Calculated properties

Crystal; Space group; Functional; Absorption of a small sphere in water (400 to 700 nm) [μm²/μm³]; Absorption of a small sphere in water (700 to 1350 nm) [μm²/μm³]
Ca2Ni4GeSi3; #115; DFT-r2SCAN; 29; 4.9